According to r²SCAN, Bi₂AgNa₃O₆ (space group C2) has a cohesive energy (E_coh) of 3.59 eV atom⁻¹.
At the PBEsol level, AuAgS (space group Pbcm) shows a magnetic moment of 0.00 μ_B/atom.
At the r²SCAN level, NiMn₃Sb₂ (space group P4/nmm) shows a cell volume per atom of 17.9 Å3/atom.
At the r²SCAN level, In₂PS (space group P2/m) shows a magnetic moment of 0.00 μ_B/atom.
According to PBE, Sc2Hf5O13 (space group P1) has a formation energy from the elements of -3.42 eV atom⁻¹.
At the PBE level, Ni₅Ta₃ (space group P4/mmm) shows a formation energy from the elements of -0.27 eV atom⁻¹.
According to r2SCAN+U, Na4MnOF4 (space group Cm) has a magnetic moment of 0.00 μ_B/atom.
According to r²SCAN, VCr₂Se₃ (space group P6₃/mcm) has a cell volume per atom of 18.7 Å3/atom.
At the r²SCAN level, Cr₅CdS₈ (space group I4̄m2) shows a density of 3.97 g/cm³, an energy above the convex hull of competing phases of 21 meV per atom and a cohesive energy (E_coh) of 4.00 eV atom⁻¹.
At the r²SCAN level, NaMn4O8 (space group C2/m) (remark: the magnetic order is undecided) shows a magnetic moment of 0.08 μ_B/atom.
According to PBE, Co₅Ta₃B₂ (space group P4/mbm) has a density of 12.43 g/cm³, an energy above the convex hull of competing phases of 76 meV per atom, a cohesive energy (E_coh) of 6.60 eV atom⁻¹ and a DOS at the Fermi level of 0.91 per eV per atom.
At the r²SCAN level, V₂MnNaS₆ (space group C2/m) shows a cell volume per atom of 20.3 Å3/atom.